First-principles data

Calculations on the band of the scissor of NH2 bonded to Hf and Si (3 modes per cell) at the reacting site after the step N-H* + HfCl4 → N-HfCl3* + HCl on β-Si3N4(0001) with 6.0 NH2 and 6.0 NH per nm² (1.5 nm² cell) with r2SCAN+rVV10 (remark: such values missed their lab check in r2SCAN+rVV10; the product may have lower forms) yield a harmonic frequency ω of the band's lowest-frequency mode of 1547 cm^-1 and a harmonic wave number of the uppermost mode in the band of 1571 cm^-1.
With r2SCAN+rVV10, we obtain for the band of the bend of CH bonded to two C and Ru (mixed with the Si-O stretch of OH bonded to Ru and Si; the 5th highest in wavenumber of 5 such; 7 modes per cell) at the reacting site before the step O-Ru(C5H5)* + HCOOH → O-Ru(O2CH)* + CpH (earlier: RuCp2 binds at O-H and loses Cp as CpH) on α-cristobalite SiO2(101) with 4.9 single silanols per nm² (1.6 nm² cell) (remark: such values missed their lab check in r2SCAN+rVV10) a harmonic frequency ω of the band's lowest-frequency mode of 818 cm^-1 and a harmonic wave number of the uppermost mode in the band of 903 cm^-1.